Relaxed structures from a DFT study of interstitial H near the interface of Si3N4 on the polar faces of GaN

They can include metastable forms and reference structures, such as a clean host or a free molecule. Learned potentials proposed many of the starting structures, and made any amorphous part.

A periodic cell (Ga75H22N146Si50, charge -1), relaxed in r2SCAN:
293
Lattice="11.4786 0 0 -0.4415 11.4701 0 -0.2932 -0.2245 23.9293" pbc="T T T"
H 7.231 10.319 0.021
N 10.155 1.233 0.436
N 0.029 6.635 0.53
N 9.179 4.406 0.678
N 1.691 0.428 0.821
N 6.989 1.97 0.797
N 3.838 2.715 0.835
N 0.76 3.566 0.827
N 6.135 4.978 0.76
N 3.061 5.782 0.837
N 2.167 8.863 0.821
N 10.538 9.646 0.771
N 4.3 11.096 0.785
N 8.293 7.356 0.914
N 5.261 8.092 0.88
N 7.412 10.411 1.009
Ga 0.404 1.67 1.349
Ga 8.732 2.506 1.265
Ga 10.124 7.851 1.33
Ga 9.228 10.976 1.319
Ga 5.687 3.174 1.422
Ga 10.947 4.876 1.412
Ga 4.756 6.271 1.396
Ga 1.786 7.034 1.352
Ga 0.843 10.184 1.392
Ga 6.525 0.281 1.461
Ga 3.367 0.908 1.466
Ga 2.585 4.094 1.454
Ga 7.846 5.562 1.467
Ga 3.91 9.342 1.502
Ga 6.994 8.62 1.557
N 0.348 1.723 3.308
N 8.793 2.516 3.276
N 10.968 4.836 3.318
N 1.692 7.092 3.322
N 10.09 7.865 3.279
N 9.212 10.944 3.293
N 6.525 0.206 3.408
N 3.467 0.959 3.411
N 5.646 3.267 3.375
N 2.567 4.009 3.383
N 7.883 5.553 3.382
N 4.836 6.328 3.351
N 3.901 9.369 3.417
N 0.815 10.12 3.36
N 6.999 8.623 3.457
Ga 1.676 0.447 3.997
Ga 10.087 1.242 3.993
Ga 7.007 2.008 3.975
Ga 0.799 3.496 3.97
Ga 9.228 4.279 4.009
Ga 6.106 5.039 4.024
Ga 3.041 5.816 3.954
Ga -0.063 6.618 3.985
Ga 8.349 7.343 4.016
Ga 2.113 8.846 4.043
Ga 10.526 9.652 3.974
Ga 7.45 10.434 4.011
Ga 3.884 2.753 4.055
Ga 5.227 8.089 4.058
Ga 4.333 11.164 4.068
N 7.002 2.002 5.941
N 0.788 3.426 5.883
N 3.109 5.834 5.872
N -0.128 6.645 5.892
N 10.517 9.669 5.933
N 1.688 0.434 5.965
N 10.074 1.222 5.954
N 3.871 2.776 5.999
N 9.258 4.292 5.954
N 6.141 5.037 5.963
N 8.324 7.359 5.955
N 5.231 8.117 5.989
N 2.116 8.835 5.987
N 7.444 10.425 5.961
N 4.33 11.167 6.008
Ga 6.55 0.22 6.6
Ga 3.434 0.991 6.625
Ga 0.372 1.71 6.609
Ga 8.771 2.519 6.587
Ga 5.651 3.258 6.595
Ga 2.488 4.115 6.631
Ga 11.104 4.824 6.625
Ga 7.912 5.552 6.565
Ga 4.809 6.311 6.584
Ga 1.686 6.97 6.621
Ga 10.087 7.896 6.585
Ga 6.996 8.636 6.578
Ga 3.871 9.364 6.612
Ga 0.813 10.126 6.622
Ga 9.206 10.921 6.61
H 1.268 5.303 7.242
N 8.753 2.496 8.545
N 7.869 5.573 8.508
N 4.78 6.294 8.542
N 10.108 7.908 8.546
N 6.994 8.631 8.525
N 6.546 0.198 8.565
N 3.446 0.966 8.587
N 0.387 1.735 8.596
N 5.672 3.239 8.553
N 2.608 3.991 8.619
N 10.944 4.782 8.605
N 1.725 7.14 8.589
N 3.895 9.366 8.557
N 0.813 10.165 8.602
N 9.212 10.915 8.575
Ga 9.18 4.3 9.145
Ga -0.048 6.599 9.14
Ga 8.335 7.357 9.119
Ga 5.227 8.084 9.137
Ga 10.087 1.236 9.193
Ga 6.994 1.981 9.187
Ga 3.91 2.742 9.235
Ga 0.833 3.528 9.244
Ga 6.117 5.025 9.152
Ga 2.998 5.803 9.199
Ga 2.136 8.885 9.239
Ga 7.442 10.4 9.185
Ga 4.318 11.144 9.173
Ga 1.704 0.457 9.284
Ga 10.545 9.681 9.277
N 8.342 7.381 11.04
N 10.063 1.248 11.14
N 9.178 4.342 11.076
N 6.134 4.992 11.111
N -0.066 6.643 11.069
N 5.242 8.051 11.081
N 4.277 11.098 11.117
N 6.992 1.96 11.164
N 3.904 2.754 11.2
N 3.001 5.808 11.156
N 2.146 8.849 11.202
N 7.43 10.395 11.157
N 1.722 0.44 11.287
N 0.822 3.53 11.257
N 10.554 9.748 11.323
Ga 10.95 4.872 11.645
Ga 6.478 0.155 11.713
Ga 8.769 2.564 11.705
Ga 7.861 5.629 11.72
Ga 4.79 6.255 11.705
Ga 10.089 7.903 11.733
Ga 6.995 8.59 11.702
Ga 5.674 3.225 11.782
Ga 1.671 7.059 11.814
Ga 3.933 9.288 11.756
Ga 3.501 0.968 11.866
Ga 0.347 1.721 11.863
Ga 2.6 4.056 11.922
Ga 9.127 11.003 11.859
Ga 0.926 10.114 12.015
H 0.188 1.517 13.4
N 6.096 -0.034 13.543
H 3.849 1.136 13.47
N 8.938 2.948 13.561
N 10.785 5.202 13.589
N 8.074 5.778 13.641
N 5.007 6.1 13.606
N 9.992 7.823 13.635
N 6.978 8.282 13.597
N 1.397 7.126 13.745
N 2.946 4.269 13.804
N 4.056 8.677 13.753
N 9.015 -0.009 13.939
N 5.576 3.136 13.869
H -0.021 4.537 13.998
N 1.567 9.815 13.971
H 6.545 3.375 14.107
Si 9.143 4.572 14.082
H 4.262 9.615 14.132
Si 8.396 7.42 14.15
Si 5.491 7.606 14.196
Si -0.224 6.836 14.264
H 0.435 2.656 14.446
Si 4.553 4.644 14.354
Si 5.554 1.306 14.545
Si 2.379 8.333 14.484
H 9.314 10.962 14.481
Si 6.948 11.167 14.618
Si 8.815 1.708 14.714
N 0.543 3.39 15.154
N 7.229 1.364 15.268
Si 2.168 3.896 15.266
Si 0.887 10.591 15.26
N 1.508 0.799 15.51
N 10.662 10.635 15.686
N 3.357 2.725 15.85
N 9.196 4.326 15.751
N 4.638 0.436 15.903
N 10.08 1.829 15.916
N 5.689 7.639 15.91
N 8.464 7.857 15.86
N 6.582 10.165 15.93
N -0.392 6.785 16.017
N 4.704 4.821 16.088
Si 10.603 3.453 16.171
N 2.797 8.034 16.176
Si -0.116 0.798 16.283
Si 3.01 1.163 16.282
H 9.045 5.119 16.361
N 1.947 5.245 16.399
Si 7.032 8.581 16.444
Si 9.801 7.58 16.899
Si 4.37 7.917 16.904
N 1.285 10.025 16.905
Si 5.262 10.854 16.917
H 6.405 2.037 17.049
Si 4.531 3.328 16.977
Si 3.443 5.382 17.202
Si 0.495 5.745 17.152
Si -0.368 10.193 17.306
N 4.245 9.565 17.537
N 11.066 4.201 17.612
Si 2.507 9.159 17.606
N 5.687 2.343 17.712
H 6.807 6.039 17.835
N 2.586 1.339 17.931
N 10.3 8.909 17.945
N -0.152 0.311 18.009
N 9.393 6.429 18.089
N 4.06 6.686 18.102
N 6.85 0.11 18.173
N 3.492 3.989 18.197
N 7.082 8.758 18.157
H 2.041 0.599 18.345
H 8.738 2.128 18.649
N 0.601 6.739 18.589
Si 7.922 5.983 18.793
Si 2.665 2.72 18.935
Si 7.366 10.351 18.883
Si 10.055 3.877 19.049
Si 5.91 1.264 19.147
N 9.635 2.197 19.123
N 8.349 4.417 19.33
N 2.103 8.84 19.34
Si 10.356 0.677 19.425
Si 10.563 6.503 19.373
N 8.973 10.663 19.508
Si 10.105 9.288 19.649
Si 6.497 8.117 19.723
Si 4.273 6.266 19.825
Si 1.601 7.257 19.943
N 4.971 -0.074 19.95
N 1.289 3.017 19.96
N 3.805 2.292 20.122
N 10.922 4.967 20.073
N 5.424 4.891 20.161
N 7.494 6.851 20.247
N 2.561 5.849 20.27
N 9.895 7.762 20.319
N 4.89 7.913 20.275
N 6.633 9.746 20.32
N 6.395 2.465 20.362
Si 7.111 4.028 20.434
N 2.138 0.31 20.51
Si 1.118 4.643 20.61
N -0.033 9.881 20.602
Si 1.714 10.055 20.588
Si 3.772 0.732 20.797
Si 4.891 3.359 20.753
Si 4.775 9.73 20.807
N 10.984 0.927 21.137
Si 1.125 1.589 21.055
H -0.391 10.697 21.116
Si 8.69 7.362 21.472
H 0.163 8.225 21.519
N 0.701 7.359 21.557
N 3.134 9.87 21.68
Si 7.255 10.088 21.919
N 8.357 0.28 22.145
N 7.361 4.291 22.168
N 0.768 4.823 22.316
N 8.2 8.74 22.315
N 4.516 3.63 22.41
N 9.542 6.018 22.356
N 5.524 10.142 22.406
H 7.56 0.814 22.514
N 4.077 0.933 22.471
Si 9.796 1.255 22.507
N 1.675 2.297 22.532
N 10.117 3.029 22.512
H 5.497 6.109 22.558
Si -0.166 6.232 22.649
Si 8.965 4.389 22.836
Si 5.787 4.713 22.945
Si 3.428 2.4 23.048
Si 0.378 3.347 23.04
Si 4.047 10.824 22.968
H 1.937 8.649 23.729
H 10.184 9.419 23.679
H 7.933 7.278 23.834
H 5.004 7.938 23.791

A periodic cell (Ga75H22N146Si50, net moment 1 μB), relaxed in r2SCAN:
293
Lattice="11.4786 0 0 -0.4415 11.4701 0 -0.2932 -0.2245 23.9293" pbc="T T T"
H 7.238 10.307 0.017
N 10.161 1.234 0.44
N 0.035 6.63 0.542
N 9.186 4.405 0.684
N 1.687 0.436 0.834
N 6.994 1.97 0.79
N 3.84 2.716 0.838
N 0.763 3.568 0.836
N 6.131 4.983 0.761
N 2.17 8.857 0.825
N 10.541 9.637 0.774
N 4.302 11.093 0.779
N 3.058 5.778 0.863
N 8.305 7.355 0.92
N 5.264 8.08 0.887
N 7.417 10.407 1.005
Ga 8.739 2.5 1.249
Ga 10.136 7.841 1.339
Ga 9.233 10.974 1.307
Ga 6.528 0.279 1.441
Ga 0.403 1.68 1.357
Ga 5.692 3.174 1.406
Ga 10.952 4.876 1.419
Ga 4.753 6.264 1.412
Ga 1.785 7.031 1.364
Ga 0.845 10.185 1.375
Ga 3.372 0.904 1.453
Ga 2.584 4.088 1.464
Ga 7.846 5.56 1.454
Ga 6.999 8.616 1.549
Ga 3.918 9.34 1.49
N 0.356 1.743 3.335
N 8.797 2.504 3.267
N 10.968 4.834 3.339
N 1.693 7.092 3.35
N 10.108 7.847 3.3
N 0.823 10.126 3.348
N 9.222 10.94 3.286
N 6.529 0.203 3.391
N 3.474 0.951 3.402
N 5.654 3.263 3.366
N 2.57 4.005 3.406
N 7.875 5.545 3.372
N 4.816 6.32 3.382
N 3.913 9.366 3.409
N 7.003 8.614 3.452
Ga 1.682 0.452 3.984
Ga 10.092 1.236 3.989
Ga 7.012 1.999 3.957
Ga 3.901 2.737 4.026
Ga 0.803 3.511 3.997
Ga 9.211 4.267 3.98
Ga 6.102 5.031 4.017
Ga 3.025 5.809 3.982
Ga -0.052 6.605 4.015
Ga 8.352 7.332 4
Ga 2.124 8.864 4.018
Ga 10.537 9.649 3.956
Ga 7.454 10.432 3.988
Ga 5.233 8.086 4.056
Ga 4.344 11.16 4.052
N 7.006 1.994 5.929
N 9.217 4.27 5.932
N 3.023 5.808 5.947
N 8.34 7.322 5.933
N 10.556 9.655 5.908
N 7.436 10.434 5.932
N 1.69 0.462 5.958
N 10.093 1.219 5.955
N 3.902 2.746 5.977
N 0.809 3.512 5.953
N 6.112 5.033 5.959
N -0.067 6.586 5.963
N 5.233 8.099 5.991
N 2.137 8.876 5.967
N 4.339 11.163 5.996
Ga 6.554 0.217 6.594
Ga 3.446 0.97 6.62
Ga 0.379 1.732 6.622
Ga 8.764 2.49 6.585
Ga 5.672 3.247 6.591
Ga 2.577 4.026 6.598
Ga 10.98 4.791 6.59
Ga 7.884 5.546 6.558
Ga 4.786 6.303 6.598
Ga 1.713 7.088 6.592
Ga 10.098 7.887 6.595
Ga 7.017 8.63 6.572
Ga 3.9 9.373 6.61
Ga 0.819 10.155 6.615
Ga 9.215 10.9 6.603
H 8.787 9.149 7.438
N 8.76 2.503 8.539
N 5.668 3.239 8.543
N 10.996 4.788 8.543
N 7.881 5.568 8.498
N 4.788 6.287 8.546
N 1.723 7.089 8.535
N 6.979 8.624 8.538
N 6.548 0.197 8.558
N 3.447 0.969 8.576
N 0.393 1.731 8.597
N 2.579 4.02 8.558
N 10.125 7.893 8.57
N 3.889 9.36 8.551
N 0.817 10.151 8.59
N 9.22 10.931 8.591
Ga 9.207 4.305 9.129
Ga -0.039 6.59 9.146
Ga 8.334 7.351 9.13
Ga 5.219 8.08 9.148
Ga 10.092 1.247 9.205
Ga 6.995 1.982 9.188
Ga 3.899 2.752 9.216
Ga 0.838 3.515 9.243
Ga 6.13 5.019 9.157
Ga 3.016 5.799 9.199
Ga 2.132 8.861 9.223
Ga 7.44 10.404 9.197
Ga 4.319 11.143 9.176
Ga 1.709 0.445 9.284
Ga 10.552 9.685 9.295
N 8.346 7.378 11.042
N 10.067 1.249 11.144
N 9.2 4.343 11.054
N 6.144 4.986 11.109
N 3.007 5.802 11.146
N -0.054 6.633 11.065
N 5.243 8.047 11.083
N 4.279 11.095 11.112
N 6.995 1.962 11.157
N 3.897 2.758 11.172
N 0.83 3.528 11.241
N 2.146 8.834 11.181
N 7.43 10.396 11.162
N 1.719 0.429 11.267
N 10.557 9.744 11.324
Ga 6.476 0.158 11.717
Ga 8.774 2.568 11.702
Ga 10.963 4.866 11.658
Ga 7.872 5.623 11.72
Ga 4.798 6.251 11.708
Ga 10.095 7.897 11.734
Ga 6.998 8.588 11.705
Ga 5.669 3.219 11.775
Ga 1.68 7.051 11.821
Ga 3.932 9.285 11.755
Ga 3.492 0.966 11.864
Ga 0.355 1.713 11.858
Ga 2.606 4.053 11.926
Ga 9.129 11.003 11.871
Ga 0.932 10.105 12.014
H 3.764 1.119 13.445
H 0.215 1.52 13.396
N 6.103 -0.009 13.548
N 8.946 2.951 13.554
N 10.795 5.198 13.59
N 8.083 5.775 13.636
N 5.015 6.1 13.603
N 10 7.819 13.632
N 6.985 8.281 13.595
N 1.405 7.124 13.743
N 4.061 8.679 13.746
N 2.953 4.272 13.8
N 9.028 -0.009 13.934
N 5.581 3.131 13.865
H -0.014 4.533 14.008
N 1.569 9.812 13.961
H 6.553 3.38 14.087
Si 9.151 4.572 14.086
H 4.265 9.616 14.129
Si 8.403 7.419 14.151
Si 5.498 7.608 14.196
Si -0.215 6.835 14.267
Si 4.559 4.645 14.357
H 0.449 2.656 14.454
Si 2.386 8.333 14.484
H 9.326 10.963 14.483
Si 5.598 1.323 14.576
Si 6.961 11.168 14.619
Si 8.836 1.711 14.712
N 0.553 3.395 15.153
N 7.256 1.368 15.279
Si 2.177 3.9 15.268
Si 0.896 10.593 15.254
N 1.521 0.801 15.505
N 10.671 10.638 15.679
N 3.369 2.732 15.848
N 9.205 4.325 15.753
N 4.656 0.45 15.904
N 10.097 1.831 15.91
N 5.696 7.643 15.908
N 8.472 7.856 15.858
N 6.591 10.168 15.928
N -0.384 6.785 16.017
N 4.712 4.826 16.087
Si 10.615 3.455 16.175
N 2.806 8.036 16.172
Si -0.102 0.799 16.282
Si 3.021 1.17 16.279
H 9.047 5.114 16.365
N 1.956 5.25 16.397
Si 7.04 8.582 16.444
Si 9.808 7.58 16.9
Si 4.377 7.921 16.903
N 1.291 10.024 16.897
Si 5.273 10.858 16.92
Si 4.54 3.334 16.981
H 6.425 2.054 17.064
Si 3.451 5.387 17.203
Si 0.504 5.747 17.154
Si -0.362 10.192 17.301
N 4.251 9.571 17.532
N 11.077 4.203 17.615
Si 2.513 9.162 17.604
N 5.698 2.353 17.719
H 6.814 6.039 17.838
N 2.593 1.345 17.927
N 10.306 8.91 17.943
N -0.142 0.311 18.005
N 9.4 6.429 18.09
N 4.067 6.691 18.102
N 6.857 0.114 18.173
N 3.498 3.995 18.198
N 7.089 8.76 18.155
H 2.046 0.605 18.34
N 0.609 6.741 18.59
H 8.746 2.132 18.65
Si 7.929 5.984 18.796
Si 2.673 2.724 18.936
Si 7.375 10.354 18.882
N 9.645 2.199 19.121
Si 10.064 3.88 19.053
Si 5.917 1.268 19.152
N 8.358 4.419 19.337
N 2.11 8.844 19.338
Si 10.365 0.679 19.421
Si 10.57 6.505 19.374
N 8.982 10.665 19.506
Si 10.113 9.29 19.647
Si 6.505 8.119 19.722
Si 4.28 6.27 19.826
Si 1.609 7.262 19.944
N 4.979 -0.072 19.952
N 1.299 3.021 19.964
N 3.814 2.295 20.121
N 10.931 4.971 20.078
N 5.431 4.895 20.167
N 7.502 6.854 20.249
N 2.569 5.854 20.274
N 9.903 7.764 20.32
N 4.897 7.917 20.274
N 6.642 9.748 20.319
N 6.403 2.467 20.369
Si 7.118 4.031 20.438
N 2.144 0.314 20.509
Si 1.127 4.647 20.613
N -0.025 9.883 20.601
Si 1.72 10.059 20.585
Si 3.778 0.735 20.796
Si 4.898 3.362 20.755
Si 4.783 9.731 20.805
N 10.991 0.931 21.136
Si 1.132 1.593 21.055
H -0.385 10.697 21.116
Si 8.697 7.367 21.472
H 0.168 8.228 21.523
N 0.709 7.364 21.564
N 3.14 9.872 21.678
Si 7.263 10.091 21.918
N 8.365 0.282 22.145
N 7.366 4.298 22.175
N 0.777 4.826 22.323
N 8.209 8.743 22.321
N 4.518 3.634 22.413
N 9.55 6.023 22.364
N 5.532 10.144 22.406
H 7.564 0.822 22.497
N 4.08 0.936 22.473
Si 9.805 1.257 22.499
N 1.677 2.298 22.537
N 10.123 3.032 22.518
H 5.497 6.118 22.561
Si -0.159 6.234 22.65
Si 8.972 4.393 22.837
Si 5.788 4.721 22.942
Si 3.43 2.403 23.046
Si 0.383 3.349 23.043
Si 4.052 10.825 22.959
H 1.938 8.627 23.732
H 10.175 9.396 23.682
H 7.957 7.283 23.839
H 5.006 7.909 23.797

A periodic cell (Ga75H22N146Si50, charge +1), relaxed in HSE06:
293
Lattice="11.4786 0 0 -0.4415 11.4701 0 -0.2932 -0.2245 23.9293" pbc="T T T"
H 7.242 10.31 0.02
N 10.161 1.224 0.445
N 0.027 6.62 0.535
N 9.181 4.393 0.676
N 6.993 1.957 0.821
N 3.837 2.705 0.836
N 0.763 3.554 0.829
N 6.126 4.972 0.755
N 2.163 8.852 0.831
N 10.535 9.627 0.79
N 4.303 11.082 0.778
N 1.684 0.423 0.867
N 3.055 5.766 0.879
N 8.3 7.349 0.924
N 5.257 8.072 0.892
N 7.416 10.399 1.008
Ga 8.739 2.488 1.245
Ga 1.782 7.023 1.349
Ga 10.131 7.829 1.338
Ga 9.229 10.965 1.314
Ga 6.526 0.262 1.449
Ga 0.401 1.672 1.356
Ga 5.688 3.165 1.4
Ga 10.949 4.86 1.397
Ga 7.841 5.548 1.438
Ga 4.752 6.254 1.406
Ga 0.837 10.172 1.39
Ga 3.375 0.894 1.451
Ga 2.58 4.073 1.458
Ga 6.991 8.611 1.544
Ga 3.912 9.332 1.49
N 0.352 1.726 3.341
N 8.797 2.487 3.272
N 10.965 4.808 3.319
N 1.698 7.083 3.34
N 10.1 7.827 3.31
N 9.218 10.924 3.303
N 6.532 0.182 3.406
N 3.472 0.935 3.409
N 5.649 3.247 3.365
N 2.567 3.99 3.404
N 7.868 5.525 3.359
N 4.815 6.308 3.381
N 3.902 9.355 3.414
N 0.807 10.109 3.37
N 6.991 8.609 3.451
Ga 7.009 1.984 3.946
Ga 1.68 0.437 3.981
Ga 10.09 1.222 3.991
Ga 3.898 2.723 4.019
Ga 0.802 3.493 3.986
Ga 9.209 4.253 3.964
Ga 6.095 5.015 4.006
Ga 3.025 5.795 3.966
Ga -0.04 6.57 3.97
Ga 8.325 7.312 3.969
Ga 5.222 8.074 4.05
Ga 2.117 8.851 4.019
Ga 10.525 9.63 3.965
Ga 7.455 10.416 4.004
Ga 4.343 11.146 4.054
N 7.004 1.973 5.927
N 0.813 3.486 5.948
N 9.213 4.259 5.923
N 3.021 5.795 5.94
N -0.043 6.531 5.913
N 8.298 7.309 5.908
N 10.517 9.598 5.95
N 1.683 0.432 5.971
N 10.094 1.199 5.969
N 3.897 2.729 5.973
N 6.102 5.015 5.951
N 5.219 8.089 5.99
N 2.119 8.867 5.98
N 7.465 10.402 5.97
N 4.347 11.146 6.003
Ga 10.078 7.774 6.436
Ga 7.867 5.525 6.542
Ga 6.564 0.197 6.597
Ga 3.45 0.953 6.606
Ga 0.383 1.716 6.618
Ga 8.758 2.479 6.568
Ga 5.668 3.229 6.58
Ga 2.578 4.014 6.588
Ga 10.982 4.756 6.572
Ga 4.781 6.289 6.588
Ga 1.713 7.071 6.577
Ga 6.997 8.614 6.562
Ga 3.889 9.362 6.611
Ga 0.791 10.13 6.619
Ga 9.227 10.885 6.614
N 10.049 7.671 8.394
N 8.744 2.512 8.527
N 5.668 3.234 8.536
N 10.995 4.766 8.531
N 7.861 5.548 8.486
N 4.79 6.29 8.54
N 1.718 7.095 8.528
N 6.998 8.636 8.516
H 10.274 8.653 8.456
N 6.566 0.188 8.566
N 3.479 0.975 8.568
N 0.394 1.723 8.604
N 2.58 4.021 8.553
N 3.883 9.359 8.556
N 0.812 10.164 8.627
N 9.236 10.918 8.61
Ga 9.2 4.31 9.121
Ga -0.019 6.549 9.129
Ga 8.273 7.322 9.111
Ga 5.228 8.083 9.137
Ga 10.066 1.301 9.197
Ga 6.985 1.98 9.189
Ga 3.909 2.765 9.213
Ga 0.844 3.514 9.241
Ga 6.118 5.009 9.154
Ga 3.02 5.802 9.195
Ga 2.136 8.856 9.245
Ga 7.449 10.395 9.219
Ga 4.336 11.137 9.18
Ga 1.773 0.498 9.283
Ga 10.675 10.183 9.603
N 9.203 4.354 11.045
N -0.06 6.658 11.041
N 8.357 7.396 11.018
N 10.062 1.251 11.141
N 6.147 4.993 11.105
N 3.006 5.814 11.142
N 5.253 8.051 11.074
N 4.284 11.097 11.116
N 6.995 1.972 11.155
N 3.902 2.769 11.168
N 0.832 3.541 11.236
N 2.147 8.847 11.197
N 7.438 10.406 11.185
N 1.723 0.437 11.261
N 10.565 9.812 11.455
Ga 6.473 0.171 11.728
Ga 8.77 2.586 11.701
Ga 10.963 4.881 11.654
Ga 7.876 5.634 11.716
Ga 4.801 6.255 11.71
Ga 10.094 7.908 11.734
Ga 7.001 8.592 11.712
Ga 5.671 3.228 11.783
Ga 1.679 7.061 11.823
Ga 3.945 9.284 11.758
Ga 3.502 0.979 11.866
Ga 0.358 1.729 11.854
Ga 2.611 4.064 11.928
Ga 9.081 11.058 11.983
Ga 0.992 10.13 12.098
H 3.718 1.112 13.446
H 0.216 1.506 13.391
N 6.117 0.034 13.561
N 8.952 2.957 13.55
N 10.805 5.205 13.582
N 8.094 5.779 13.625
N 5.022 6.096 13.602
N 9.998 7.819 13.624
N 6.987 8.273 13.593
N 1.398 7.144 13.739
N 4.065 8.677 13.745
N 2.954 4.284 13.8
N 5.581 3.134 13.875
N 9.034 0.007 13.963
H -0.008 4.54 14.007
N 1.59 9.824 13.986
H 6.55 3.391 14.094
Si 9.164 4.58 14.079
H 4.271 9.607 14.138
Si 8.404 7.418 14.155
Si 5.5 7.602 14.199
Si -0.217 6.841 14.27
Si 4.555 4.648 14.366
H 0.463 2.654 14.469
Si 2.395 8.333 14.495
H 9.331 10.989 14.525
Si 5.616 1.352 14.605
Si 6.96 11.195 14.642
Si 8.844 1.741 14.734
N 0.561 3.406 15.151
N 7.269 1.388 15.303
Si 2.183 3.915 15.274
Si 0.905 10.602 15.277
N 1.528 0.808 15.516
N 9.215 4.325 15.741
N 10.68 10.65 15.683
N 3.376 2.744 15.843
N 4.666 0.47 15.907
N 10.116 1.843 15.911
N 5.697 7.649 15.906
N 8.471 7.859 15.856
N 6.591 10.176 15.93
N -0.39 6.787 16.013
N 4.703 4.834 16.093
Si 10.627 3.466 16.174
N 2.81 8.039 16.175
Si -0.09 0.807 16.295
Si 3.03 1.184 16.284
H 9.043 5.102 16.364
N 1.951 5.258 16.402
Si 7.04 8.588 16.443
Si 9.806 7.58 16.902
Si 4.383 7.927 16.907
N 1.289 10.022 16.904
Si 5.274 10.867 16.928
Si 4.536 3.342 16.989
H 6.421 2.058 17.079
Si 3.443 5.395 17.209
Si 0.495 5.752 17.157
Si -0.364 10.196 17.307
N 4.247 9.577 17.523
N 11.075 4.215 17.614
Si 2.515 9.16 17.608
N 5.686 2.353 17.724
H 6.814 6.046 17.841
N 2.593 1.358 17.925
N 10.3 8.911 17.939
N -0.14 0.313 18.008
N 9.403 6.426 18.089
N 4.066 6.698 18.104
N 6.844 0.119 18.177
N 3.497 4.003 18.204
N 7.084 8.767 18.153
H 2.056 0.613 18.34
N 0.605 6.749 18.586
H 8.728 2.146 18.718
Si 7.932 5.987 18.798
Si 2.68 2.726 18.942
Si 7.368 10.36 18.881
N 9.658 2.207 19.119
Si 10.066 3.888 19.053
Si 5.896 1.274 19.158
N 8.36 4.423 19.34
N 2.115 8.841 19.336
Si 10.367 0.682 19.424
Si 10.571 6.51 19.376
N 8.979 10.671 19.497
Si 10.108 9.293 19.641
Si 6.504 8.12 19.718
Si 4.279 6.272 19.826
Si 1.605 7.26 19.938
N 4.981 -0.079 19.954
N 1.31 3.025 19.97
N 3.832 2.278 20.11
N 10.938 4.975 20.075
N 5.428 4.896 20.178
N 7.499 6.853 20.246
N 2.566 5.856 20.269
N 9.895 7.769 20.318
N 4.898 7.92 20.27
N 6.643 9.747 20.317
N 6.405 2.474 20.366
Si 7.112 4.042 20.436
N 2.143 0.313 20.5
Si 1.132 4.653 20.612
N -0.023 9.884 20.586
Si 1.721 10.057 20.576
Si 3.777 0.72 20.799
Si 4.901 3.355 20.757
Si 4.785 9.732 20.802
N 10.995 0.927 21.138
Si 1.136 1.593 21.051
H -0.38 10.697 21.101
N 0.695 7.354 21.547
Si 8.691 7.364 21.468
H 0.15 8.214 21.498
N 3.142 9.88 21.669
Si 7.265 10.082 21.915
N 8.374 0.269 22.15
N 7.362 4.297 22.172
N 0.775 4.82 22.321
N 8.2 8.732 22.324
N 4.515 3.623 22.411
N 9.544 6.016 22.357
N 5.533 10.139 22.402
H 7.568 0.817 22.468
N 4.076 0.929 22.474
Si 9.81 1.247 22.501
N 1.678 2.291 22.536
N 10.123 3.021 22.521
H 5.485 6.111 22.561
Si -0.169 6.223 22.636
Si 8.969 4.385 22.83
Si 5.783 4.713 22.932
Si 3.427 2.395 23.042
Si 0.38 3.341 23.035
Si 4.055 10.819 22.954
H 1.927 8.637 23.741
H 10.173 9.389 23.701
H 7.958 7.286 23.844
H 4.998 7.903 23.804
